DFT results

| Formula | Symmetry | Functional | Density of states within about 0.4 eV of the Fermi level [states/eV per atom] |
|---|---|---|---|
| HfSnTi | P-62m, No. 189 | BLYP | 0.758 |